Simulation summary

crystal & case & functional & remark & ¹⁷O quadrupole coupling constant (C_Q) [MHz] & η (EFG) \\
\hline
amorphous InGaZnO4 of low density (4.75 g/cm³) & O atom (bonded to 4 In; 2.49 Å from the defect) at an O vacancy holding two H (charge 0; as two H on metals; the missing O was bonded to 2 In and 1 Ga; nearest metals Ga at 1.9 Å, In at 2.3 Å, In at 2.3 Å, In at 3.5 Å and Zn at 4.0 Å) & DFT (r2SCAN) & such values missed their lab check; a learned potential made the glass; the sign means little, as η is near 1 & 1.89 & 0.90 \\